Simulation summary

HSEsol gives AgCsSe₄W (space group #82) a formation energy from the elements of -0.6 eV per atom.